Calculated properties

Task: estimate the PBEsol result for orthorhombic BaPbZr2O6 in Amm2 (biaxially strained by +2.4% in the (001) plane).
Answer: longest O bond length in the first coordination shell 2.209 Å and lattice strain perpendicular to the (001) planes -1.648 %

Task: estimate the PBEsol result for HfVO4 in P21/c (-0.8% uniaxial strain along [010]).
Answer: longest O bond length in the first coordination shell 2.097 Å and mean transverse normal strain 0.320 %

Q: What does PBE give for α-NaOH in Cmcm (at 1.5 GPa)?
A: The longest O bond length in the first coordination shell is 0.973 Å and the (V − V0)/V0 is -6.416 %.

Task: estimate the PBEsol result for orthorhombic Ta2O5 in Cmmm.
Answer: longest O bond length in the first coordination shell 2.193 Å

Q: What does r2SCAN give for orthorhombic Ba2SrTi3O9 in Cmmm (-0.8% strain applied along the [100] axis)?
A: The longest O bond length in the first coordination shell is 1.999 Å and the mean transverse normal strain is 0.184 %.

Task: estimate the PBEsol result for monoclinic HfMoO5 in Pm (biaxially strained by -1.5% in the (001) plane).
Answer: longest O bond length in the first coordination shell 2.121 Å and lattice strain perpendicular to the (001) planes 0.833 %

Task: estimate the PBEsol result for monoclinic Nb3WO8 in C2/m (+0.75% strain applied along the [010] axis).
Answer: longest O bond length in the first coordination shell 2.077 Å and mean transverse normal strain -0.216 %

Task: estimate the PBE result for monoclinic SnWO5 in Pm (at p = 5 GPa).
Answer: longest O bond length in the first coordination shell 2.178 Å and (V − V0)/V0 -5.357 %

Q: What does r2SCAN give for orthorhombic Hf3N2O3 in Cmcm (+1.5% strain applied along the [001] axis)?
A: The longest O bond length in the first coordination shell is 2.329 Å and the mean transverse normal strain is -0.338 %.

Q: What does PBE give for WMoO6 in Amm2 (at 3 GPa)?
A: The longest O bond length in the first coordination shell is 1.900 Å and the (V − V0)/V0 is -2.418 %.

Q: What does PBE give for orthorhombic W2MoO9 in Cmmm (+1.5% strain applied along the [001] axis)?
A: The longest O bond length in the first coordination shell is 1.943 Å and the mean transverse normal strain is -0.101 %.

Q: What does PBEsol give for orthorhombic HfNb2VO8 in Cmmm (+0.8% strain applied along the [001] axis)?
A: The longest O bond length in the first coordination shell is 2.072 Å and the mean transverse normal strain is -0.263 %.

Task: estimate the PBEsol result for orthorhombic SiO2 in Pna21.
Answer: longest O bond length in the first coordination shell 1.620 Å

Task: estimate the PBE result for monoclinic TiRuV4W2O20 in Pm (+1.2% strain applied along the [001] axis).
Answer: longest O bond length in the first coordination shell 2.022 Å and mean transverse normal strain -0.291 %

Q: What does PBEsol give for triclinic NaH2As3O9 in P-1 (biaxially strained by -1% in the (001) plane)?
A: The longest O bond length in the first coordination shell is 1.857 Å and the lattice strain perpendicular to the (001) planes is 0.891 %.

Q: What does PBEsol give for orthorhombic NbMoO5 in Amm2?
A: The longest O bond length in the first coordination shell is 2.070 Å.